DFT results

HfZrO4 (Pc), defect pair of a Ga dopant on a Hf site and a Ga dopant on a Hf site, polar orthorhombic phase, Hf and Zr in alternate (001) planes, charge -1, spin 1/2, about C1 symmetry, nucleus: O with 2 Hf at 2.04 to 2.14 Å and 1 Zr at 2.15 Å, 4.92 Å from the atom with the most spin by r2SCAN on HSE06 geometries (remark: this charge is never the stable one; in a test radical the isotropic part was over 25% off the all-electron value) → isotropic hyperfine parameter a for ¹⁷O -5.18 MHz, A_dip(¹⁷O) (A∥ = A_iso + 2A_dip) -4.21 MHz
monoclinic HfO2 (P21/c), Ti on Hf's site next to Zr on Hf's site, charge -1, spin 1/2, about C1 symmetry, nucleus: O with 2 Hf at 2.03 to 2.04 Å and 1 Ti at 2.06 Å, 2.06 Å from the atom with the most spin by DD-PBE0 on HSE06 geometries → isotropic hyperfine parameter a for ¹⁷O 2.73 MHz, A_dip(¹⁷O) (A∥ = A_iso + 2A_dip) -1.02 MHz, eQV_zz/h at the ¹⁷O nucleus 0.61 MHz, local spin population from Voronoi analysis -0.001 electrons
monoclinic ZrO2 (P21/c), defect pair of a La dopant on a Zr site and a Nb dopant on a Zr site, charge +1, spin 1/2, about C1 symmetry, nucleus: O with 2 Zr at 2.06 to 2.11 Å, 1 O at 2.10 Å and 1 La at 2.36 Å, 2.1 Å from the atom with the most spin by DD-PBE0 on HSE06 geometries (remark: a lower, rearranged state exists) → isotropic hyperfine parameter a for ¹⁷O -54.6 MHz, A_dip(¹⁷O) (A∥ = A_iso + 2A_dip) -76.4 MHz, eQV_zz/h at the ¹⁷O nucleus -7.54 MHz, local spin population from Voronoi analysis 0.463 electrons
MgO (Fm-3m), defect pair of a Li dopant on a Mg site and H in an interstitial position, charge -1, spin 1/2, about C3v symmetry, nucleus: O with 6 Mg at 2.07 to 2.14 Å and 1 H at 2.28 Å, 2.28 Å from the atom with the most spin by DD-PBE0 on HSE06 geometries (remark: this charge is never the stable one) → isotropic hyperfine parameter a for ¹⁷O -28.2 MHz, A_dip(¹⁷O) (A∥ = A_iso + 2A_dip) -6.12 MHz, eQV_zz/h at the ¹⁷O nucleus 0.10 MHz, local spin population from Voronoi analysis 0.034 electrons